Calculated properties

LiGa3As2Se2 in P-4m2
functional: MACE-MPA-0 (machine-learned potential)
c$_{44}$: 27.79 GPa
Poisson's ratio (Voigt–Reuss–Hill average): 0.277
longitudinal wave velocity of the polycrystalline aggregate: 4.050 km/s
v$_{t}$ (polycrystal): 2.250 km/s
Debye temperature Θ$_{D}$ from the average sound velocity: 259.3 K